Computed values

Ca3LaSe4 (space group Cmmm, #65) by MACE-MPA-0 (machine-learned potential) => bulk modulus 50 GPa
Ta3WFe2 (space group P4/mmm, #123) by MACE-MPA-0 (machine-learned potential) => bulk modulus 237 GPa
CoWAs2 (space group P6_3/mmc, #194) by MACE-MPA-0 (machine-learned potential) => bulk modulus 169 GPa
ZrNbAg12Sb2 (space group I4/mmm, #139) by PET-OMat-S (machine-learned potential) => bulk modulus 83 GPa
AlTe (space group Fm-3m), on the lattice of InTe by GGA-PBEsol => bulk modulus 23 GPa
Zr2FeIr2CoGa2 (space group P-4m2, #115) by GGA-PBEsol => bulk modulus 205 GPa
ZrV2WN2 (space group I-4m2, #119) by PET-MAD-S 1.6 (machine-learned potential) => bulk modulus 250 GPa
Pt4AgPdPb2 (space group I4/mmm, #139) by PET-OMAD-S (machine-learned potential) => bulk modulus 161 GPa
ordered Al0.75Ga0.25 (space group Pm-3m, #221) by HISS => bulk modulus 78 GPa
SrTeWO6 (space group P3, #143), using the BaTeWO6 cell parameters by GGA-PBEsol => bulk modulus 47 GPa
Ta6PdAu (space group P4/mmm) by PET-OMAD-S (machine-learned potential) => bulk modulus 196 GPa
Nb3Cr2 (space group I4/mmm, #139) by SevenNet-l3i5 (machine-learned potential) => bulk modulus 177 GPa
Pd2Te (space group P63/mmc) by r²SCAN => bulk modulus 119 GPa
ScIr2Al (space group Fm-3m, #225) by GGA-PBEsol => bulk modulus 214 GPa
MnRuIrGa (space group R3m, #160) by SevenNet-l3i5 (machine-learned potential) => bulk modulus 240 GPa
CaH2Se2 (space group P-3m1, #164), using the CaH2S2 cell parameters by rVV10 => bulk modulus 38 GPa
Y3Ru2Al (space group P4/mmm, #123), using the Y3Ru2In cell parameters by HSE => bulk modulus 77 GPa
Mg2ScPt9 (space group R-3m, #166) by MACE-MPA-0 (machine-learned potential) => bulk modulus 173 GPa
Pd4Au2Ag3 (space group C2/m) by PET-OMat-S (machine-learned potential) => bulk modulus 129 GPa
SrCu3O4 (space group Cmmm, #65) by GGA-PBEsol => bulk modulus 94 GPa
CdZn3SSe3 (space group Cm) by Stillinger-Weber (force field) => bulk modulus 69 GPa
VNi2Si3 (space group I-42d) by SevenNet-l3i5 (machine-learned potential) => bulk modulus 188 GPa
Ce6IrO12 (space group R-3, #148) by SevenNet-l3i5 (machine-learned potential) => bulk modulus 145 GPa
antiperovskite Lu3AlC (space group Pm-3m) by r²SCAN => bulk modulus 94 GPa
Ga4Sb3PS4 (space group Cm, #8) by PET-OMat-S (machine-learned potential) (remark: doubtful: it relaxed to a cell whose proportions differ from the given one's by over 8%) => bulk modulus 16 GPa
Ti3MoCo2Cu2 (space group P4mm, #99) by EAM (force field) => bulk modulus 126 GPa
PdCu6Ge (space group P-6m2, #187) by SevenNet-l3i5 (machine-learned potential) => bulk modulus 145 GPa
Y2Fe2In (space group Cmmm, #65) by HSE => bulk modulus 83 GPa
CoAuPd4Sn6 (space group P-3m1, #164) by MACE-MPA-0 (machine-learned potential) => bulk modulus 90 GPa
Ba2CN2H2 (space group P-3m1, #164) by HSE => bulk modulus 40 GPa
Ni3GeS4 (space group Pmm2, #25) by GGA-PBEsol => bulk modulus 100 GPa
MgCu2WN4 (space group I-42m, #121) by PET-MAD-S 1.6 (machine-learned potential) => bulk modulus 145 GPa